DFT results

Crystal & Space group & Method & Result \\
\hline
Co2Rh4GaAl & P4/mmm, #123 & DFT-r2SCAN & optical absorption per unit volume of a small spherical particle in water between 400 and 700 nm 11 μm²/μm³; optical absorption per unit volume of a small spherical particle in water between 700 and 1350 nm 3.5 μm²/μm³ \\
Sr2CaAg3Sn4 & P-4m2 & DFT-r2SCAN & real permittivity ε′ at 633 nm -0.65; optical dielectric constant (imaginary part, 633 nm) 16 \\
Ca2YMg6 & P6/mmm, #191 & DFT-r2SCAN & Mg–Mg nearest-neighbor distance 3.01 Å; shortest Y–Mg distance 3.48 Å; Ca–Ca nearest-neighbor distance 3.49 Å \\
TiV5W4 & P4/mmm & DFT-r2SCAN & optical reflectivity R at 450 nm 53 %; optical reflectivity R at 550 nm 54 %; optical reflectivity R at 633 nm 54 %; optical reflectivity R at 650 nm 54 % \\